DFT results

r²SCAN gives Sr3Be4Si4B4O21 in P21 a computed electronic band gap of 6.6 eV.
r²SCAN gives K3BSe3 in P63/m a magnetization M of 0.0 μB/atom.